* 9R-BaRuO3, Ba-site Y (site 2 of 2), sublattice concentration 1/6: SOGGA (remark: doubtful: it includes the strain energy of another functional's geometry) substitution energy -0.33 eV
* MgPb2Sn2S5 (R3m), S-site As (site 3 of 5), sublattice concentration 1/15: hybrid DFT (HSE06) (remark: doubtful: it includes the strain energy of another functional's geometry) substitution energy 1.68 eV
* D022 TiAl3, Al-site Li (site 1 of 2), sublattice concentration 1/27: DFT-PBEsol substitution energy 1.16 eV
* ordered In0.375Ga0.5Al0.125N (R3m), In-site Pb (site 2 of 3), sublattice concentration 1/9: PET-OMat-S+D3(BJ) (machine-learned potential) substitution energy 2.03 eV